Simulation summary

optB86b-vdW predicts that InS4Sb (P2/m, monoclinic) has a total magnetic moment per atom of 0.00 μB/atom.